Computed values

Formula & Symmetry & Method & Result \\
\hline
Al$_7$Cu$_2$Zr$_3$ & R$\bar{3}$m, no. 166 & DFT-r2SCAN & electric field gradient (EFG) V$_{zz}$ at copper nuclei 0.18 ×10²¹ V/m²; Cu-site field-gradient asymmetry parameter 0.00; Cu quadrupolar coupling magnitude 0.975 MHz; Cu NQR frequency ν$_{NQR}$ (highest line) 0.488 MHz \\
Sn$_2$Rh$_3$Hf$_2$ & R3m, no. 160 & DFT-r2SCAN & avg. Bader vol. (Hf) 13.9 Å³; avg. Bader vol. (Rh) 20.1 Å³; avg. Bader vol. (Sn) 20.3 Å³ \\
Sc5Al2Bi & I4/mcm & DFT-r2SCAN & Bi quadrupolar coupling magnitude 218 MHz; Bi NQR frequency ν$_{NQR}$ (highest line) 36.3 MHz \\
In$_2$Pd$_2$Mg$_3$ & R$\bar{3}$m, no. 166 & DFT-r2SCAN & stiffness matrix element C$_{11}$ 146 GPa; stiffness matrix element C$_{12}$ 102 GPa; stiffness matrix element C$_{13}$ 30.5 GPa; stiffness matrix element C$_{33}$ 106 GPa; stiffness matrix element C$_{44}$ 25.1 GPa; stiffness matrix element C$_{14}$ 0.3 GPa \\